With PBE+D3(BJ), we obtain for Na6PBi (space group R-3m) (+2.4% biaxial strain in the (0001) plane) a calculated band gap E_g of 0.0 eV. Calculations on Fe2Co3Pt3 (space group Fmmm) with r²SCAN yield a volume of 13 Å³ per atom.